Computed values

When WHfO4 (space group P4/mmm) is calculated with BLYP, the volume is 10.9 Å³/atom.
We ran r2SCAN+rVV10 on Ru2LaGe2 (space group I4/mmm) (at a pressure of 8 GPa) and found that its density of states within about 0.2 eV of the Fermi level is 0.415 states/eV per atom.
We ran r2SCAN on L12 Ni3Cu (at a pressure of 4 GPa) (remark: doubtful) and found that its density of states within about 0.2 eV of the Fermi level is 0.875 states/eV per atom and its spin polarisation near the Fermi level is -64.08 %.
When In2Ni9Eu (P4/mbm) is measured, a = 8.246, c = 4.84 Å (YNi9In2 type). We ran PBE+U on In2Ni9Eu (space group P4/mbm) and found that its lattice constant a is 8.278 Å and its lattice constant c is 4.897 Å.